{"compound": "ScNbInC", "space_group": "P63mc", "method": "PBEsol", "density of states within about 0.2 eV of the Fermi energy [states/eV per atom]": 0.352}